hexagonal hafnium titanium phosphide HfTiP [#189] was studied in PET-MAD-S 1.6 (machine-learned potential) (remark: without LO-TO splitting), where its maximum zone-center phonon frequency (no LO-TO splitting) equals 409 cm^-1.
Within PBEsol, Mg2Ga3 [R-3m] is found to have a softest optical mode frequency at q = 0 (negative if unstable) of 63.70 cm^-1.
monoclinic scandium sulfide Sc3S4 [#12] was studied in PBEsol, where its ΘD (elastic) equals 482.5 K.
L10 AuCu [P4/mmm] (-1.6% uniaxial strain along [001]) was studied in N12, where its density of states N(E) averaged over approximately EF ± 0.2 eV equals 0.289 states/eV per atom.